Simulation summary

## non-crystalline HfO₂ with 6.7 surface OH groups per square nanometer, reaction Hf(NMe2)4 → HfC8H24N4(H)* (in which the surface's O-H bond parts, with what it took from the surface in brackets; Hf(NMe2)4 = tetrakis(dimethylamido)hafnium) at a full inhibitor layer of (dimethylamino)dimethyl(3,3,3-trifluoropropyl)silane (bound by SiMe2(C2H4CF3)(NMe2) + H* → SiC5H10F3* + C2H7N; 1.7 per nm²), lateral cell area 1.19 nm², under 10 Pa of gas
transition-state theory on HSE06-D3(BJ)//r2SCAN+rVV10 results
remark: not checked against measurements; one patch of a glass that a learned potential made; with estimated vibrations
common logarithm of the forward reaction rate coefficient (per second, from the adsorbed state) at 250 °C: 2.6

## (2×2) oxygen-covered Ru(0001) surface (¼ ML in threefold hcp sites), reaction HfCp(NMe2)3 → Hf(NMe2)3* + C5H5* (HfCp(NMe2)3 = (cyclopentadienyl)tris(dimethylamido)hafnium), lateral cell area 1.01 nm², under 10 Pa of gas
transition-state theory on optB88-vdW//r2SCAN+rVV10 results
remark: r2SCAN+rVV10 missed its lab check on sticking probabilities; crowded by its periodic images; from a constrained structure, not a true saddle; the adsorbed molecule has a nearly broken bond; with estimated vibrations
common logarithm of the forward reaction rate coefficient (per second, from the adsorbed state) at 250 °C: 6.7